Within a mean-field microkinetic model on r2SCAN+rVV10//rev-vdW-DF2 (worse than guessing on published processes), Ni2Si growth by thermal ALD from successive pulses of Ni(CO)4, SiCl4 and H2 on a δ-Ni2Si(100) substrate with Ni termination (cell axes b < a < c) (doses: 10 Pa for 2 s then 100 Pa for 10 s then 100 Pa for 10 s, with 5 s purges) (remark: this model missed its lab check; growth from the precursor alone may be false; the model has no sink for the precursor's carbon, so any that stays limits growth; unlimited, CVD-like growth from an endless supply of gas, off the film's composition, with solid C favoured) is found to have a net per-cycle Ni growth at 100 °C of 680 atoms/nm², a net per-cycle Si growth at 100 °C of 0.028 atoms/nm², a net per-cycle Ni growth at 200 °C of 23000 atoms/nm², a net per-cycle Si growth at 200 °C of 0.57 atoms/nm², a net per-cycle Ni growth at 300 °C of 160000 atoms/nm² and a net per-cycle Si growth at 300 °C of 1.2 atoms/nm².
a thermal ALD recipe for NiSi2 that doses Ni(Me-amd)2, SiH4 and H2 in that order onto the Si-terminated NiSi2(111) substrate (doses: 10 Pa for 2 s then 100 Pa for 10 s then 100 Pa for 10 s, with 5 s purges, Me-amd: N,N'-dimethylacetamidinate) was studied in a mean-field microkinetic model on r2SCAN+rVV10//rev-vdW-DF2 (worse than guessing on published processes) (remark: this model missed its lab check; growth from the precursor alone may be false; the precursor already loosens a ligand as it lands; the model has no sink for the precursor's carbon, so any that stays limits growth; saturation is unsure, as dense layers rebuild the surface; self-limited growth, with solid C favoured; the amount may depend on the film's assumed reach), where its net per-cycle Ni growth at 400 °C equals 19 atoms/nm² and its net per-cycle Si growth at 400 °C equals 26 atoms/nm².